Zr6AuZn5 in Immm
functional: DFT-r2SCAN
free-carrier plasma frequency: 2.32 eV
Fermi-surface rms average of vF: 2.39 ×10⁵ m/s
resistivity–mean free path product (ρλ): 24.2 ×10⁻¹⁶ Ω m²
ωp,min: 2.12 eV
largest principal value of ωp: 2.54 eV
product of resistivity and electron mean free path along the most favourable axis: 20.3 ×10⁻¹⁶ Ω m²

YRh2GaSi in P4/nmm, tetragonal
functional: DFT-HSE06
calculated E_gap: 0.00 eV

VOI in Pmmn, orthorhombic
functional: r²SCAN+U+rVV10
net magnetization: 0.00 μB per atom

LaZrSbO6 in P-31c, 121Sb Mössbauer spectrum
functional: DFT-r2SCAN
Sb Mössbauer isomer shift with respect to InSb: 8.25 mm/s
electric quadrupole interaction parameter eQV_zz for antimony: -0.77 mm/s
Vzz(Sb): 1.75 ×10²¹ V/m²
EFG asymmetry (Sb): 0.00